Computed values

compound  symmetry  case  functional  remark  surface energy σ [J/m2]
La2RhPtP2  P-6m2  (11-20) surface, 6.2 Å film  SevenNet-l3i5 (machine-learned potential)  -  1.2
RbCl2  I4/mmm  (100) surface, 4.5 Å film  LDA  doubtful: it includes the strain energy of another functional's geometry  0.2